First-principles data

α-cristobalite SiO₂(101) slab bearing 4.9 single silanols (≡Si-OH) per square nanometer of surface, band of the O-H stretch of hydrogen-bonded OH bonded to Si (the 3rd highest in wavenumber of 3 such; one mode per cell) at the reacting site after the step O-SiMe3* + Sn(NMe2)4 → O-Sn(NMe2)3* + SiMe3(NMe2) (earlier: SiMe3(NMe2) binds at O-H and loses NMe2 as HNMe2), simulation cell of 1.6 nm² by DFT-PBEsol (remark: the product may have lower forms) → mean length of the stretching bonds 1.037 Å